Simulation summary

In2AlN2P (space group #6), substitutional As impurity at the P site (next to 4 In), substitution level 1/4; PET-OMAD-S (machine-learned potential); energy of substitution: 0.5 eV
HgZn2SSe2 (space group Pm), neutral O interstitial, 24-atom cell, from the pure elements; AM05 (remark: doubtful: it includes the strain energy of another functional's geometry); defect formation enthalpy ΔH_f: 0.5 eV
CrIr2 (space group #63), (0 0 1) surface, 4.2 Å thick layer; HSE06 hybrid DFT; workfunction: 5.2 eV
Ba4Zn2In (space group #166), (11-20) surface, 8.6 Å thick layer; r²SCAN+SOC (remark: doubtful: it includes the strain energy of another functional's geometry); specific surface energy: 0.4 J m-2